Computed values

At the PET-MAD-S 1.6 (machine-learned potential) level, CaCd2As2 in P-3m1 (on the lattice of CaCd2P2) shows a second-order elastic constant C44 of 32.34 GPa, a Hill-averaged Poisson ratio of 0.291, a longitudinal sound speed in the polycrystalline material of 4.340 km s⁻¹, an aggregate shear-wave velocity V_S of 2.356 km s⁻¹ and a θ_D from elastic constants of 277.5 K.
According to MACE-MPA-0 (machine-learned potential), Br6 K3 Mo1 in Fm-3m has an atomic volume of 37.2 Å^3/atom.